{"formula": "Mn at the coincidence interface of Ru(0001) with Ti-terminated TiN(111)", "case": "one solute atom per 1.01 nm², matched at 16:13 surface cells, rotated by 13.9°, TiN strained by 0.3% and 0.3%", "xc": "DFT (PBEsol)", "remark": "the same calculation in r2SCAN missed its lab check; an idealized interface, with no sites tried inside the TiN; the conductor would break within itself first", "change in Griffith work of interfacial separation per solute atom (Rice-Wang, negative if embrittling), solute on the ruthenium fracture surface [eV]": -0.05}
{"formula": "rutile TiO₂ with 1 Ti replaced by Zr in a supercell of 8 formula units", "case": "(110) film at -2% biaxial strain, space group Imm2, the ideal rutile cell's axes a ≤ b, single domain at 0 K and fixed strain", "xc": "r²SCAN+rVV10 with PBEsol's Born charges and ε∞", "remark": "this method missed its lab check; for one orientation of the dopants; the field probably drives it into or near another form; r2SCAN+rVV10 missed a lab check of how strain shifts anatase's soft mode; undoped rutile TiO2 comes out much too soft", "field-induced polarization perpendicular to the film at 1 MV/cm, for the softer field polarity [μC/cm2]": 23.17, "energy density ∫E dP on charging to 1 MV/cm in the softer of the two out-of-plane directions [J/cm³]": 11.25}
{"formula": "reaction Al(CH3CH(CH2)CH3)3F* → Al(CH3CH(CH2)CH3)2F* + CH3CH(CH2)CH3* on Al-terminated γ-TiAl(110)", "xc": "rev-vdW-DF2", "remark": "this method missed its lab check", "energy barrier for the surface reaction from the adsorbed initial state [eV]": 0.73}
{"formula": "Ce-doped polar orthorhombic Hf₀.₅Zr₀.₅O₂ (Pca2₁) with Ce on 12.5% of cation sites", "case": "stress-free, one quasi-random Hf14Zr14Ce4O64 cell, uniform polarization reversal with the polar and spacer layers swapping roles", "xc": "r²SCAN+rVV10", "remark": "not checked against measurements; the band's highest image may be no saddle; another path to the same state is lower", "energy barrier for polarization reversal [meV per formula unit]": 87.6}
{"formula": "alpha-Al₂O₃", "case": "vacancy–N complex (VO–NO), charge +2, spin 1/2, about C1 symmetry, nucleus: O with 4 Al at 1.86 to 2.03 Å, 2.5 Å from the atom with the most spin", "xc": "DD-PBE0 on HSE06 geometries", "a_iso(¹⁷O) [MHz]": -10.7, "¹⁷O anisotropic HFCC A_aniso (A∥ = A_iso + 2A_aniso) [MHz]": -4.98, "CQ(¹⁷O) [MHz]": 2.06, "spin-up minus spin-down electron count in the atom's Voronoi cell [electrons]": 0.025}
{"formula": "gaseous LaCl3(SMe2)", "xc": "PBE0-D3(BJ)", "dipole moment of the molecule, μ [D]": 3.04, "ε_HOMO [eV]": -8.18, "calculated H-L gap [eV]": 6.83, "ZPE [kJ/mol]": 209.8, "S°_298 [J/(mol K)]": 486, "harmonic vibrational frequency of the most intense IR band [cm^-1]": 309}
{"formula": "clean (0001) surface of ruthenium", "case": "band of the symmetric N-H stretch of NH2 bonded to N and Ru (one mode per cell) at the reacting site after the step N2H4 → NHNH2* + H* (N2H4 dissociates at a bond to H), 1.0 nm² cell", "xc": "r²SCAN+rVV10", "remark": "such values missed their lab check in r2SCAN+rVV10; the product may have lower forms", "harmonic vibrational wavenumber ν̃ [cm^-1]": 3345, "anharmonic frequency (Morse estimate) [cm^-1]": 3173, "harmonic freq. (deuterated, H → D) [cm^-1]": 2413}
{"formula": "gas-phase reaction MoOCl4 + Si(NH2)(OSiH3)3 → MoO(NH2)Cl3 + SiCl(OSiH3)3", "case": "second reactant: a molecular model of an amino group on oxide; surface modeled: silicon oxynitride", "xc": "PW6B95-D3(BJ)//ωB97X-D3(BJ)", "remark": "not checked against measurements", "enthalpy barrier at 298 K with respect to the free reactants on the singlet potential energy surface [kJ/mol]": 9.4}